1. InGaZnO4 in a low-density amorphous state at 4.75 g/cm³, metal atom (of those within 4 Å) whose 1s level changes most at an O vacancy (charge +2): r2SCAN ΔSCF (remark: not checked against measurements; a learned potential made the glass; some sites aren't minima in HSE06; some sites include a lasting rearrangement of the glass) scatter (1σ) of the core-level In 3d binding-energy shift (over 12 sites where that is In) 0.30 eV